Calculated properties

Crystal	Space group	Case	Method	Remark	Energy per atom referenced to the P3m1-ordered phase with 43% unlike pairs [meV per atom]
MoTa2Si2C5	P3m1, #156	P3m1 order with 36% unlike pairs	HSE06	doubtful: it includes the strain energy of another functional's geometry	-41.34